{"formula": "Zr3InF15", "sg": "R-3c", "xc": "r2SCAN", "bulk modulus B [GPa]": 100}
{"formula": "ScNaP2S6", "sg": "Fdd2", "xc": "r2SCAN", "CBM effective mass [m_0]": 3.20}
{"formula": "VNb4MgO12", "sg": "P1", "xc": "r2SCAN+U", "magnitude of e²qQ/h at the V site [MHz]": 3.40, "maximum vanadium nuclear quadrupole resonance (NQR) frequency [MHz]": 0.706}
{"formula": "UMgLi2S4", "sg": "P2/m", "xc": "r2SCAN", "U magnetic moment [μB]": 1.88}
{"formula": "SrFe4P12", "sg": "Im-3", "xc": "r2SCAN", "distance between the nearest iron and phosphorus atoms [Å]": 2.26, "distance between the nearest strontium and phosphorus atoms [Å]": 3.01}
{"formula": "C15H11BrN2O", "sg": "P-1", "xc": "r2SCAN+rVV10", "V/N [Å3/atom]": 10.5}
{"formula": "Zn2Na2S3", "sg": "C2/c", "xc": "r2SCAN", "V/N [Å3/atom]": 20.3}
{"formula": "YSc3Au4", "sg": "R-3m", "xc": "r2SCAN", "D(EF) [per eV per atom]": 0.56}
{"formula": "VCs2Se2S", "sg": "C2/m", "xc": "r2SCAN+rVV10 shifted to the HSE06 gap", "n∞": 2.12, "optical dielectric constant": 4.50, "optical constant n at 589 nm": 2.31, "long-wavelength Δn": 0.303, "birefringence Δn at 589 nm": 0.474, "absorption threshold for vertical transitions at α = 1 μm⁻¹ [eV]": 2.19}
{"formula": "PtTi5", "sg": "Cmmm", "xc": "r2SCAN", "magnetic moment [μ_B/atom]": 0.00}
{"formula": "Ga2Pt4MnMg", "sg": "C2/m", "xc": "r2SCAN", "Mn 3d orbital occupancy per atom": 5.5, "DOS-weighted average of E − EF over occupied Mn 3d states [eV]": -3.28, "Pt 5d orbital occupancy per atom": 9.1, "DOS-weighted average of E − EF over occupied Pt 5d states [eV]": -3.77, "Ga 4s orbital occupancy per atom": 1.3, "DOS-weighted average of E − EF over occupied Ga 4s states [eV]": -7.72}
{"formula": "LaMgAgGe2", "sg": "I-4m2", "xc": "r2SCAN", "modulus of rigidity (G) [GPa]": 32.3, "Young's modulus [GPa]": 84.5, "Poisson ratio (ν)": 0.31, "crystallographic density Dx [g/cc]": 6.43, "modulus of hydrostatic compression [GPa]": 73.4, "universal anisotropy": 0.32}
{"formula": "Rh2TiSc", "sg": "P4/mmm", "xc": "r2SCAN", "unscreened Drude ħω_p [eV]": 5.17, "smallest principal Drude plasma energy ħω_p [eV]": 4.33, "ħω of the lowest plasmon [eV]": 11.11, "αs (opaque sample) [%]": 44, "luminous transmittance T_lum for a 10 nm thin film [%]": 32, "hyperbolic bandwidth [eV]": 0.00}
{"formula": "WTl4F7", "sg": "C2/m", "xc": "r2SCAN+U", "abs(m_spin) on W (SOC) [μB]": 1.47}
{"formula": "SnGa4Pd3Sr2", "sg": "P-4m2", "xc": "r2SCAN", "distance between the nearest palladium and gallium atoms [Å]": 2.53, "distance between the nearest gallium and tin atoms [Å]": 2.72, "distance between the nearest strontium and gallium atoms [Å]": 3.32}
{"formula": "W2NbSi6", "sg": "C222", "xc": "r2SCAN", "elastic constant C11 [GPa]": 421, "elastic constant C12 [GPa]": 76.5, "elastic constant C13 [GPa]": 120, "elastic constant C22 [GPa]": 445, "elastic constant C23 [GPa]": 113, "elastic constant C33 [GPa]": 488}
{"formula": "SrBi2O7B2", "sg": "P63/m", "xc": "r2SCAN+rVV10", "magnitude of e²qQ/h at the Bi site [MHz]": 383, "maximum bismuth nuclear quadrupole resonance (NQR) frequency [MHz]": 61.0}
{"formula": "Bi4Sb2S9", "sg": "C2/c", "xc": "r2SCAN+rVV10", "energy above the convex hull [meV atom⁻¹]": 75, "atomization energy per atom [eV/atom]": 3.23, "crystallographic density Dx [g/cc]": 5.46, "SOC-corrected formation energy [eV/atom]": -0.250}
{"formula": "Ga4AgSc", "sg": "Immm", "xc": "r2SCAN", "ε′(633 nm)": -8.0, "absorptive part ε2 of the complex permittivity for 633 nm light": 29}
{"formula": "Rb2Tl2CdF6", "sg": "C2/m", "xc": "r2SCAN shifted to the HSE06 gap", "n∞": 1.64, "optical dielectric constant": 2.69, "optical constant n at 589 nm": 1.67, "long-wavelength Δn": 0.013, "birefringence Δn at 589 nm": 0.013, "Abbe number Vd": 30}
{"formula": "La3SeS3", "sg": "R-3", "xc": "r2SCAN+rVV10", "elastic constant C11 [GPa]": 111, "elastic constant C12 [GPa]": 51.0, "elastic constant C13 [GPa]": 44.0, "elastic constant C33 [GPa]": 126, "elastic constant C44 [GPa]": 31.6, "elastic constant C14 [GPa]": -0.2}
{"formula": "Ca2LaAg9", "sg": "R-3m", "xc": "r2SCAN", "400–700 nm absorption cross section per volume of a sphere in water in the small-particle limit [μm²/μm³]": 45, "700–1350 nm absorption cross section per volume of a sphere in water in the small-particle limit [μm²/μm³]": 3.3}
{"formula": "Y6SnGe2S3", "sg": "C2/m", "xc": "r2SCAN", "plasma energy ħω_p [eV]": 2.27, "RMS Fermi velocity [×10⁵ m/s]": 4.65, "electrical resistivity times electron MFP [×10⁻¹⁶ Ω m²]": 48.4, "ħω_p,min [eV]": 1.99, "maximum plasma energy ħω_p [eV]": 2.55, "resistivity–mean free path product along the best axis [×10⁻¹⁶ Ω m²]": 41.7}
{"formula": "TiFe2Ca3O8", "sg": "P21", "xc": "r2SCAN+U", "E(VB) − E(VB−1) in the spin channel of the valence-band maximum [eV]": 0.01}